Calculated properties

| Crystal | Symmetry | Method | V/N [Å^3/atom] |
|---|---|---|---|
| ILuTe | R3m | r2SCAN+rVV10 | 36.4 |
| As2CsMn2Na | P4/nmm | r2SCAN | 25.0 |